According to r²SCAN, a (110) slab of MgHf₂Ir₃ [P4/mmm, No. 123] (8.9 Å thin film) has a nearest-neighbor distance averaged over all atoms of 2.691 Å, a slab thickness between the outermost nuclei of 6.995 Å and a shortest interatomic distance of 2.569 Å.

According to r²SCAN+rVV10, a neutral Mn vacancy in Ag₂MnGeS₄ [I4̄, No. 82] (supercell size: 32 atoms, reference: pure elements) has a formation energy E_f of 3.6 eV.

At the HSE03 level, Zr₅NbBC₄ [C2/m, No. 12] shows a calculated energy gap of 0.0 eV.

At the r²SCAN level, a neutral Na vacancy (site 1 of 2) in Na₂SrSnI₆ [R3, No. 146] (supercell size: 40 atoms, reference: pure elements) shows a formation energy E_f of 3.5 eV.

At the r²SCAN level, Ag2Al2S3Te [C2] shows a volume of 23 Å^3/atom.

According to GGA-PBEsol, a neutral Sb vacancy (site 1 of 3) in Ba2Pd3AgSb4 [P-4m2] (30-atom cell) has an electronic DOS in a window of about ±0.4 eV centered on the Fermi energy of 0.452 states/eV per atom.

According to r²SCAN, TaV₂N [C2/m, No. 12] has a volume of 12 Å^3/atom.

According to LDA, a (112̄0) slab of Hf₄InC₂Sb [P6̄m2, No. 187] (8.3 Å thin film) (remark: doubtful: it includes the strain energy of another functional's geometry) has a surface energy of 2.4 J/m².

According to HSE, a (110) slab of Hf₃SiC [Cmcm, No. 63] (9.7 Å thin film) has a calculated energy gap of 0.0 eV.

At the LDA level, a (001) slab of Ir₂Co [C2/m, No. 12] (12.0 Å thin film) shows an electronic DOS in a window of about ±0.2 eV centered on the Fermi energy of 1.461 states/eV per atom, a near-E_F spin polarization of -3.66 % and a largest local magnetic moment (spin contribution) of 1.387 Bohr magnetons.

At the r²SCAN+D3(BJ) level, Pd₃Se₄ [C2/m, No. 12] shows a unit-cell edge length a of 6.498 Å, a b lattice parameter of 3.737 Å, a c-axis length of 11.37 Å, a crystal density of 7.790 g cm⁻³, a nearest-neighbor distance averaged over all atoms of 2.474 Å and an average distance from Se to its 3 nearest neighbors of 2.480 Å.

At the optB88-vdW level, a Ge-on-C substitution (next to 3 V and 3 Zr) in Zr₃V₂C₅ [C2/m, No. 12] (1/15 substitution) shows an electronic DOS in a window of about ±0.4 eV centered on the Fermi energy of 0.341 states/eV per atom.

According to rVV10, TaSnS₄ [C2/m, No. 12] has a lowest ω_opt(Γ) (< 0 if imaginary) of -55.53 1/cm.

At the GGA-PBEsol level, an Au-on-Cu substitution in LuCuAs₂ [P4/nmm, No. 129] (1/8 substitution) shows an electronic DOS in a window of about ±0.4 eV centered on the Fermi energy of 0.255 states/eV per atom.

At the PET-OMAD-S (machine-learned potential) level, Ga substituting for Si in La5Si2Sb [Fmmm] (1 in 8) shows a substitution energy of 0.2 eV.

At the r²SCAN+D3(BJ) level, CaY2As2 [P4/mbm] shows an enthalpy of formation of -1.4 eV atom⁻¹.

At the r²SCAN level, a (100) slab of Nb₆WRh [I4/mmm, No. 139] (9.1 Å thin film) shows an electronic DOS in a window of about ±0.2 eV centered on the Fermi energy of 0.940 states/eV per atom.

At the HSE level, a (100) slab of AuCu₂SiS₄ [I4̄2m, No. 121] (10.7 Å thin film) shows a WF of 6.6 eV.

According to HSE, a (001) slab of Au₂Cu₁₃ [P1̄, No. 2] (11.0 Å thin film) has a calculated energy gap of 0.0 eV.

According to GGA-PBEsol, a (010) slab of BaRh₂In₅ (roughly 8 angstroms thick, using the ordered phase's crystallographic axes) has an electronic DOS in a window of about ±0.2 eV centered on the Fermi energy of 0.627 states/eV per atom.

At the LDA level, Ag substituting for Mg in Mg2In3MnS8 [R-3m] (1 in 4) shows an electronic DOS in a window of about ±0.4 eV centered on the Fermi energy of 0.210 states/eV per atom, a near-E_F spin polarization of 8.27 %, a total spin moment m_s of the cell of 7.002 Bohr magnetons and a largest local magnetic moment (spin contribution) of 3.498 Bohr magnetons.

According to GGA-PBEsol, a Zn-on-Cu substitution (4-fold site) in paramelaconite (Cu₄O₃) (1/16 substitution) (remark: doubtful: it relaxed to a cell whose proportions differ from the given one's by over 8%) has an electronic DOS in a window of about ±0.4 eV centered on the Fermi energy of 0.345 states/eV per atom, a near-E_F spin polarization of -3.08 %, a total spin moment m_s of the cell of 2.331 Bohr magnetons and a largest local magnetic moment (spin contribution) of 0.408 Bohr magnetons.

According to PBEsol+SOC, a neutral Al vacancy in ScNiAlO₄ [Imma, No. 74] (28 atoms/cell) (remark: not the ground state) has a total spin moment m_s of the cell of 5.004 Bohr magnetons, a largest local magnetic moment (spin contribution) of 1.038 Bohr magnetons and a maximum on-site orbital magnetic moment (absolute value) of 0.125 Bohr magnetons.

According to MACE-MPA-0+D3(BJ) (machine-learned potential), a Br-on-I substitution in Sr₂OI₂ [Ibam, No. 72] (1/12 substitution) has a substitution energy of -0.5 eV.

At the GGA-PBEsol level, a Ga-on-Al substitution in CsCl-type FeAl (1/16 substitution) shows an electronic DOS in a window of about ±0.4 eV centered on the Fermi energy of 1.148 states/eV per atom, a near-E_F spin polarization of -56.01 %, a total spin moment m_s of the cell of 10.54 Bohr magnetons and a largest local magnetic moment (spin contribution) of 0.874 Bohr magnetons.

According to HSE, a (100) slab of Co₂Ge₃O₈ [C2/m, No. 12] (14.3 Å thin film) has a surface energy of 0.6 J/m².

According to r²SCAN, a (101) slab of La₂Pd₂Sn [P4/mbm, No. 127] (12.2 Å thin film) has an electronic DOS in a window of about ±0.2 eV centered on the Fermi energy of 0.586 states/eV per atom.

At the GGA-PBEsol level, Ba4TeI4 [C2/m] shows a volume of 44 Å^3/atom.

At the SevenNet-l3i5 (machine-learned potential) level, AgCd₂GaO₄ [I4̄2m, No. 121] shows a bulk elastic modulus of 97 GPa.

According to HSE, neutral Fe on the Pd site in NbFe₄Pd [F4̄3m, No. 216] (24 atoms/cell) has an electronic DOS in a window of about ±0.4 eV centered on the Fermi energy of 0.555 states/eV per atom, a near-E_F spin polarization of -33.20 %, a total spin moment m_s of the cell of 42.99 Bohr magnetons and a largest local magnetic moment (spin contribution) of 3.433 Bohr magnetons.

According to r²SCAN, the (110) surface of HfZr2Cu [P4/mmm] (4.4 Å film) has a WF of 3.9 eV.

According to GGA-PBEsol, a (110) slab of CaMg₂Y₃ [P4/mmm, No. 123] (7.9 Å thin film) has an electronic DOS in a window of about ±0.2 eV centered on the Fermi energy of 1.208 states/eV per atom.